Simulation summary

GGA-PBE run on SrLuAl4Ge4 (P2/m), +2.4% biaxial strain in the (001) plane finished: lattice constant a = 7.087 Å, unit-cell parameter b = 4.366 Å, c-axis lattice parameter = 7.322 Å, calculated density = 4.845 g/cm³, average distance from each atom to its closest neighbor = 2.668 Å, shortest bond length from Al to its first coordination sphere = 2.547 Å
GGA-PBEsol run on trigonal Li₂CuN (P3m1, trigonal), +3% [112̄0] uniaxial strain finished: lattice constant a = 3.627 Å, c-axis lattice parameter = 7.493 Å, calculated density = 3.491 g/cm³, average distance from each atom to its closest neighbor = 1.969 Å, shortest bond length from Li to its first coordination sphere = 1.887 Å, longest center-to-vertex distance in the Li coordination polyhedron = 2.507 Å
PBE+D3(BJ) run on tetragonal CaSe₂ (I4/mmm, tetragonal) finished: lattice constant a = 3.904 Å, c-axis lattice parameter = 9.909 Å, calculated density = 4.354 g/cm³, average distance from each atom to its closest neighbor = 2.646 Å
GGA-PBE run on gamma titanium aluminide finished: lattice constant a = 2.822 Å, c-axis lattice parameter = 4.076 Å, calculated density = 3.829 g/cm³, average distance from each atom to its closest neighbor = 2.822 Å [measured: TiAl (tetragonal P4/mmm): a = 2.831, c = 4.067 Å (phase in multiphase Ta-doped Ti-Al alloy, XRD Rietveld refinement); TiAl (γ, P4/mmm): density = 3.7 g/cm³]